First-principles data

C9H11NO6S (P-1) / r2SCAN+rVV10 / mean atomic volume 9.0 Å^3/atom